{"compound": "gaseous GaBr3(NHMe2)", "method": "PBE0-D3(BJ)", "Ga-Br bond distance, center to ligand [Å]": 2.301, "Ga-N bond distance, center to ligand [Å]": 2.059, "intrinsic atomic orbital charge on the central Ga [e]": 0.58, "net atomic charge of the central gallium atom by Bader partitioning [e]": 1.49}